{"formula": "TaMoO4", "sg": "I41md, no. 109", "xc": "r²SCAN+U", "largest local moment [μB]": 1.70, "Js [T]": 0.00, "E(lowest non-FM order) − E(FM) [meV per magnetic atom]": -11}
{"formula": "MnIr4Ga", "sg": "P-3m1, no. 164", "xc": "DFT-r2SCAN", "largest local moment [μB]": 3.41, "Js [T]": 0.00, "absolute DOS spin polarization at EF [%]": 0.00, "E(lowest non-FM order) − E(FM) [meV per magnetic atom]": -208}
{"formula": "Tm2S3", "sg": "P63/mcm", "case": "start: r²SCAN", "xc": "GW (G0W0 from r²SCAN)", "remark": "4f levels left out", "calculated electronic band gap [eV]": 2.81, "measured": "Tm2S3 (cubic): band gap = 2.43 eV"}
{"formula": "RbOCN", "sg": "Pbcm, no. 57", "case": "(100)-oriented surface", "xc": "r²SCAN+rVV10", "ionization potential (IP) [eV]": 6.24}
{"formula": "Rh5AuC4", "sg": "P21/m, no. 11", "xc": "DFT-r2SCAN", "volume [A^3/atom]": 12.6}
{"formula": "Mg3SnO", "sg": "Pm-3m, no. 221", "xc": "r²SCAN+rVV10", "magnetic moment per atom [μB/atom]": 0.00}
{"formula": "ZrTaN3", "sg": "Pnma, no. 62", "case": "(100)-oriented surface", "xc": "DFT-r2SCAN", "surface energy per unit area [J/m^2]": 1.68}
{"formula": "Cu3VO5", "sg": "C2/m", "xc": "r²SCAN+U", "remark": "the magnetic order is undecided", "largest local moment [μB]": 0.64, "Js [T]": 0.00, "E(lowest non-FM order) − E(FM) [meV per magnetic atom]": -2}
{"formula": "MnFe5B3", "sg": "P4/mbm", "xc": "DFT-r2SCAN", "volume [A^3/atom]": 9.3}
{"formula": "SrMgPF", "sg": "Pnma, no. 62", "xc": "DFT-r2SCAN", "volume [A^3/atom]": 21.0}
{"formula": "CaPtO3", "sg": "Cmcm", "xc": "DFT-HSE06", "calculated electronic band gap [eV]": 3.11}
{"formula": "In4As2Se3", "sg": "P21, no. 4", "xc": "r²SCAN+rVV10", "formation enthalpy [eV/atom]": -0.52}
{"formula": "Y2Mn2O3S2", "sg": "I-4m2, no. 119", "xc": "DFT-r2SCAN", "volume [A^3/atom]": 16.1}
{"formula": "Cs4Cu4MgCoAlF24", "sg": "P2/m, no. 10", "xc": "r²SCAN+U", "volume [A^3/atom]": 15.2}
{"formula": "Y2TiAl", "sg": "P21/m, no. 11", "xc": "DFT-r2SCAN", "volume [A^3/atom]": 24.8}
{"formula": "B3AsP2", "sg": "Imm2", "case": "(010) surface", "xc": "r²SCAN+rVV10", "ionization potential (IP) [eV]": 5.66}